{"compound": "HfRuCoAl", "space_group": "Imm2", "method": "PET-OMat-S (machine-learned potential)", "cell volume per atom [Å³ per atom]": 15}